| Formula | Space group | System | Functional | Result | expt. |
|---|---|---|---|---|---|
| Al2FeO4 spinel | - | compare: mixture | BEEF-vdW | formation energy calculated with the BEEF-vdW functional -2.436 eV per atom; BEEF-vdW ensemble standard deviation of the formation energy 0.345 eV per atom; ensemble spread of the energy of decomposition into competing phases 21 meV per atom; ensemble fraction with E < E(competing-phase mixture) 1 % | formation enthalpy = -1975 kJ/mol (cubic) |
| LiZnAsO4 | Imma | - | HSE | calculated band gap 3.75 eV | - |